Calculated properties

| compound | space group | theory | remark | formation enthalpy [eV/atom] |
|---|---|---|---|---|
| CuAu-ordered InGaSb$_{2}$ | No. 115 | DFT (PBEsol) | - | -0.09 |
| trigonal SnSi$_{4}$C$_{5}$ | No. 156 | PET-OMat-S (machine-learned potential) | - | 0.06 |
| hexagonal Ag$_{2}$Bi | No. 191 | r2SCAN meta-GGA | - | 0.20 |
| tetragonal SnGeO$_{2}$ | No. 129 | rev-vdW-DF2 | - | -1.33 |
| tetragonal Cd$_{2}$SSe | No. 123 | PET-OMat-S (machine-learned potential) | - | -0.48 |
| monoclinic In$_{2}$AlAs$_{3}$ | No. 6 | r2SCAN meta-GGA | - | -0.46 |
| AgBiSbI | R3m | PBE+D3(BJ) | - | -0.17 |
| hexagonal FeNbTe$_{2}$Se$_{2}$ | No. 187 | r2SCAN meta-GGA | doubtful: it includes the strain energy of another functional's geometry | -0.32 |
| WMoN2 | P-6m2 | PET-OMAD-S (machine-learned potential) | - | -0.50 |
| TaNb2VO10 | P-4 | DFT (PBE) | doubtful: it includes the strain energy of another functional's geometry | -2.58 |
| monoclinic WMoS$_{2}$Se$_{2}$ | No. 6 | DFT-LDA | doubtful: it includes the strain energy of another functional's geometry | -0.87 |
| hexagonal Ag$_{4}$In | No. 187 | r2SCAN meta-GGA | doubtful: it includes the strain energy of another functional's geometry | 0.04 |
| tetragonal SrAg$_{2}$Sn$_{2}$ | No. 139 | revPBE | - | -0.35 |
| orthorhombic TaTiW$_{2}$ | No. 47 | SevenNet-0 (machine-learned potential) | - | -0.19 |
| monoclinic PtCo$_{3}$GeSi$_{3}$ | No. 6 | MACE-MPA-0 (machine-learned potential) | - | -0.50 |
| tetragonal HfZrVN$_{3}$ | No. 107 | DFT (PBEsol) | - | -1.66 |
| tetragonal Fe$_{4}$NiBi$_{2}$ | No. 140 | DFT (PBE) | - | 0.28 |
| rhombohedral BaSc$_{2}$ZrO$_{6}$ | No. 155 | DFT (PBE) | - | -3.18 |
| rhombohedral Hg$_{5}$S$_{3}$Se$_{2}$ | No. 160 | PBE+D3(BJ) | doubtful: it includes the strain energy of another functional's geometry | -0.27 |
| tetragonal Cs$_{2}$ZrF$_{4}$Cl$_{2}$ | No. 123 | PET-MAD-S 1.6 (machine-learned potential) | doubtful: it relaxed to a cell whose proportions differ from the given one's by over 8% | -2.82 |
| Al8Te3Se3S2 | Pm | DFT-LDA | - | -0.64 |
| trigonal BiSbS$_{2}$ | No. 156 | PET-OMat-S+D3(BJ) (machine-learned potential) | - | -0.35 |
| monoclinic Pb$_{2}$STe | No. 5 | SevenNet-0 (machine-learned potential) | - | -0.47 |
| hexagonal ScRuGe | No. 189 | rSCAN | - | -0.87 |